* wurtzite GaN with Li on 8.33% of the cation sites and Si on 16.7% of the cation sites, stress-free, one quasi-random Ga36Si8Li4N48 cell: DFT-HSE06 (remark: this method missed its lab check) calculated band gap Eg (counting any defect levels) 2.46 eV